DFT results

When AsMnNY (space group #59) is calculated with r2SCAN meta-GGA, the cell volume per atom is 20.4 Å³/atom.

When La2CdSnO6 (lanthanum cadmium tin oxide) (space group #146) is calculated with r2SCAN meta-GGA, the magnetic moment is 0.00 μB per atom.

When BrClCr2S2 (space group #25) is calculated with r2SCAN+rVV10, the theoretical smallest direct gap is 0.94 eV.

We ran HSE06 hybrid DFT on Br3SeW (space group #12) and found that its theoretical smallest direct gap is 1.59 eV.